[ωB97M-V//r²SCAN+rVV10] bulk GaF3 crystal (space group R-3c), etch reaction GaF3(s) + 2 Hacnac(g) → GaF(acnac)2(g) + 2 HF(g) (acnac = 4-iminopent-2-en-2-olate) (remark: only r2SCAN+rVV10 has a lab check's verdict): overall reaction energy, normalized per atom removed = 1.53 eV
[rev-vdW-DF2//r²SCAN+rVV10] bulk LaCl3 crystal (space group P63/m), etch reaction LaCl3(s) + 3 NH3(g) → La(NH2)3(g) + 3 HCl(g) (remark: only r2SCAN+rVV10 has a lab check's verdict): overall reaction energy, normalized per atom removed = 7.52 eV
[rev-vdW-DF2//r²SCAN+rVV10] (100)-oriented HfF4 surface, reaction Hf* + 4 F* + 3 Hacnac(g) → Hf vacancy + HfF(acnac)3(g) + 3 HF(g) (acnac = 4-iminopent-2-en-2-olate) at a top Hf atom (originally bonded to 6 F), 1.52 nm² slab cell (remark: r2SCAN+rVV10 missed its lab check on which materials etch): overall reaction energy, normalized per atom removed = 3.21 eV
[HSE06-D3(BJ)//r²SCAN+rVV10] (10-14)-oriented MnCl2 surface, reaction Mn* + 2 Cl* + H2O(g) → Mn vacancy + MnCl(OH)(g) + HCl(g) at a top Mn atom (originally bonded to 5 Cl), 1.58 nm² slab cell (remark: r2SCAN+rVV10 missed its lab check on which materials etch): overall reaction energy, normalized per atom removed = 3.94 eV
[r²SCAN+rVV10] m-HfO2(-111) fluorinated to 18.3 F per nm², reaction Hf* + 4 F* + 2 HCOOH(g) → Hf vacancy + HfF2(HCOO)2(g) + 2 HF(g) at a top Hf atom (originally bonded to 6 F; already out on the surface, 6.3 Å from its lattice site), after surface restructuring, in a cell of 1.31 nm² (remark: this method missed its lab check on which materials etch; the surface has many rebuilt forms, and lower ones may exist; the surface is metastable, as it has a lower form): overall reaction energy, normalized per atom removed = 2.88 eV
[HSE06-D3(BJ)//r²SCAN+rVV10] six-coordinate site of α-AlF3(01-12), reaction Al* + 3 F* + 3 CF3COOH(g) → Al vacancy + Al(CF3COO)3(g) + 3 HF(g) at a top Al atom (originally bonded to 6 F), 1.92 nm² slab cell (remark: r2SCAN+rVV10 missed its lab check on which materials etch): overall reaction energy, normalized per atom removed = 5.26 eV
[HSE06-D3(BJ)//r²SCAN+rVV10] fluorinated α-Al2O3(0001) with 10.2 F/nm², reaction Al* + 3 F* + 2 THF(g) → Al vacancy + AlF3(THF)2(g) at a top Al atom (originally bonded to 3 F and 3 O), after surface restructuring, in a cell of 1.37 nm² (remark: not checked against measurements; the surface has many rebuilt forms, and lower ones may exist): overall reaction energy, normalized per atom removed = 2.21 eV
[rev-vdW-DF2//r²SCAN+rVV10] bulk ZrF4 crystal (space group C2/c), etch reaction ZrF4(s) + iPrOH(g) → ZrF3(OiPr)(g) + HF(g) (remark: only r2SCAN+rVV10 has a lab check's verdict): overall reaction energy, normalized per atom removed = 2.21 eV